Simulation summary

| Formula | Symmetry | Case | Method | Remark | Result | experiment |
|---|---|---|---|---|---|---|
| SnBi2CrO6 | R3 | - | GGA-PBE | - | net magnetic moment μ 0.33 μB/atom | - |
| NbVW2 | P2/m | +2.4% uniaxial strain along [010] | SCAN | - | N(E) within ~0.2 eV of EF 0.775 states/eV per atom; mean carrier speed at the Fermi energy 4.888 10⁵ m/s | - |
| TiSiO4 | P-3m1 | - | rigid-ion Morse (force field) | - | Hill-averaged shear modulus GH 35.34 GPa; aggregate Young's modulus Y (VRH) 95.52 GPa; single-crystal elastic constant C11 152.8 GPa; single-crystal elastic constant C12 82.87 GPa; single-crystal elastic constant C13 74.80 GPa; single-crystal elastic constant C33 198.4 GPa | - |
| GaAlNAs | Pc | - | GGA-PBE | doubtful: the average over energy may be far from the value at the Fermi level itself, and can even change the other way | N(E) within ~0.4 eV of EF 0.100 states/eV per atom | - |
| CrInO3 | Pna2_1 | (100) plane strained biaxially by +2.4%, remaining dimensions unchanged | PW91 | - | calculated band-gap energy 0.62 eV | - |
| cubic cesium tin bromide | - | (110) plane strained biaxially by +1%, remaining dimensions unchanged | LDA | - | calculated minimum vertical band gap 0.320 eV | - |
| AlF3 | Pm-3m | - | GGA-PBEsol | - | calculated minimum vertical band gap 8.416 eV | AlF3 (R-3c): band gap 11.0 eV (approximate value) |
| CuLuSrS3 | Cmcm | (001) plane strained biaxially by -1.5% | r²SCAN | - | calculated minimum vertical band gap 1.696 eV | - |
| Al2PAs | R3m | at 2 GPa | GGA-PBE | - | calculated minimum vertical band gap 2.223 eV | - |
| CrWTaN3 | P-6 | - | GGA-PBEsol | - | N(E) within ~0.2 eV of EF 0.455 states/eV per atom; spin polarization near the Fermi level 70.60 %; maximum atom-resolved spin moment 2.053 μ_B | - |
| HfZr2TaN4 | P3m1 | - | LDA | - | N(E) within ~0.4 eV of EF 0.327 states/eV per atom | - |
| ordered AlAs0.5Sb0.5 | R3m | +1% [11-20] uniaxial strain | GGA-PBE | - | lattice constant a 4.231 Å; lattice constant c 20.73 Å; density 3.859 g/cm3; average nearest-neighbor distance 2.542 Å; d_min(Al–first shell) 2.489 Å; first-shell Al bond distance (max.) 2.690 Å | - |
| Mo5Ge3 | I4/mcm | +1.6% biaxial strain in the (001) plane, other dimensions held | GGA-PBE | - | average nearest-neighbor distance 2.601 Å; d_min(Ge–first shell) 2.497 Å; first-shell Ge bond distance (max.) 2.843 Å | - |
| GeSi2C2Sn | Imm2 | - | WC | - | N(E) within ~0.2 eV of EF 0.251 states/eV per atom | - |
| ordered PbSe0.5Te0.5 | P2/m | atomic ordering with P2/m symmetry | GFN1-xTB (tight binding) | - | relative energy vs. Pm ordering 1.276 meV per atom | - |
| InSbAl2N4 | Pm | - | GGA-PBEsol | - | average volume per atom 13.5 A^3/atom | - |